| crystal | space group | system | theory | remark | result |
|---|---|---|---|---|---|
| Rb2SiF6(111) surface | Fm-3m | outermost layer Rb, subsurface 3 F, from the bulk band edges | HSE06 | - | E_vac − E_CBM -0.3 eV |
| BaSi4O9 | P321 | N_O defect, 6g site at (0.11, 0.79, 0.33), under growth conditions most favorable to the defect | r²SCAN with HSE06 band edges | further charges may be stable | formation energy (EF = Eg/2) 1.70 eV |
| C7H14AgF3O3S4Si(001) surface | P2_1 | outermost layer H, subsurface half a plane of H, H, C and 2 H, from the bulk band edges | r²SCAN+rVV10 | - | E_vac − E_CBM 1.1 eV |
| Zn2SrAs2 | P-3m1 | Zn_i defect | r²SCAN with HSE06 band edges | - | unpaired electron number in the q = +2 state 0.00; unpaired electron number in the q = +1 state 1; unpaired electron number in the q = 0 state 0.00 |
| Ca2B6O11 | P2_1/c | C_O defect, Wyck. 4e, frac. coords [0.11, 0.64, 0.03] | HSE06 | further charges may be stable | charge-state transition level (0/-1) referenced to the VBM 3.53 eV; charge-state transition level (0/-1) under the CBM 3.99 eV; charge-state transition level (-1/-2) referenced to the VBM 5.15 eV; charge-state transition level (-1/-2) under the CBM 2.37 eV |
| Ba3ZnNb2O9 | P-3m1 | Ba vacancy, site 2d at 1/3 2/3 0.34 | r²SCAN with HSE06 band edges | further charges may be stable | E_ZPL (electron capture, initial charge +3) 3.41 eV; Franck–Condon relaxation energy on electron trapping by the +3 charge state 0.92 eV; average phonon energy for electron capture in charge state +3 85 meV; lower bound to the Huang-Rhys S factor for electron capture at a centre in charge state +3 10.9; classical ΔEb for nonradiative electron capture at charge +3 1.68 eV; emission peak energy for radiative electron capture in charge state +3 2.49 eV |
| cubic ZrP2O7(100) surface | Pa-3 | outermost layer O, subsurface P | r2SCAN | - | surface relaxation Δz of the outer O atoms (relative to the slab center, outward positive) -0.25 Å |
| Hg0.745Mg0.255S | F-43m | random alloy | r²SCAN+rVV10 | - | ΔEf -0.6 eV per atom |
| alpha-quartz GeO2 | P3121 | N on O's site next to Si on Ge's site | HSE06 | the host may rearrange around N_O–Si_Ge(+2) | total spin moment for q = +2 1 Bohr magnetons |
| LaV2O9I | Pbcm | La_i defect | r²SCAN with HSE06 band edges | further charges may be stable | unpaired electron number in the q = +3 state 0.00; unpaired electron number in the q = +2 state 1; unpaired electron number in the q = 0 state 1 |
| Mn3Ba2Sb2O2(103) surface | I4/mmm | outermost layer half a plane of MnO, subsurface BaMn | r2SCAN | - | sphere-integrated magnetisation of the outermost manganese atoms 3.98 Bohr magnetons |
| Zn3CaO4 | Cm | La_Ca defect | HSE06 | - | charge-state transition level (+1/0) referenced to the VBM 2.98 eV; charge-state transition level (+1/0) under the CBM 0.04 eV |